First-principles data

TeSe2 in C2, sheet, 5 layers / HISS / electron effective mass 0.51 m_e